First-principles data

GaInO3 (#167) / PBE / harmonic mean of the directional hole effective masses 1.352 m0
Ba2Sn2O5Te (#97), pressurized to 2 GPa / PBEsol / mean atomic volume 17.3 Å³/atom
ScAl3O6 (#148) / MACE-MPA-0+D3(BJ) (machine-learned potential) / G_Hill 105.0 GPa / polycrystalline Young's modulus (Hill) 263.2 GPa / C11 390.2 GPa / C12 122.7 GPa / C13 69.66 GPa / C33 318.3 GPa
SnSi3 (#156) / PET-MAD-S 1.6 (machine-learned potential) (remark: without LO-TO splitting) / highest optical phonon frequency at Γ 468 cm^-1
Cu2SSe (#156), +1.5% equibiaxial strain in (0001) / vdW-DF2 / computed band gap Eg 0.00 eV
TiTa2Nb2Ru5 (#123), pressurized to 2.5 GPa / PBEsol / near-Fermi-level density of states (DOS, window half-width ≈ 0.2 eV) 0.889 states/eV per atom
gamma′-Fe4N (Pm-3m), spins ferromagnetic / rSCAN / magnetic moment 2.16 Bohr magnetons per atom [experiment: Fe4N (Pm-3m): saturation moment per atom = 1.78 μB]
LiGaO2 (P4/mmm), +1.6% uniaxial strain along [001] / LDA / harmonic mean of the directional hole effective masses 1.129 m0 / strain energy 3.240 meV per atom / stress along the uniaxial loading direction (positive for tension) 8.191 GPa